V₂MgO₅ [Cmcm, orthorhombic] / DFT-HSE06 / largest local spin magnetic moment μ_spin 0.775 μ_B
Na3VF6 [P21/c] / r2SCAN+D3(BJ) / largest local spin magnetic moment μ_spin 1.639 μ_B